Simulation summary

Q: What does mBEEF give for Pd$_{2}$Si in No. 189 ((10$\bar{1}$0)-plane biaxial strain: +2%, cell clamped out of plane)?
A: The near-Fermi-level density of states (DOS, window half-width ≈ 0.2 eV) is 0.211 states/eV per atom.

Q: What does hybrid DFT (HSE06) give for NiLi$_{2}$Mn$_{2}$O$_{6}$ in No. 146?
A: The largest single-site spin moment (m$_{max}$) is 2.957 Bohr magnetons.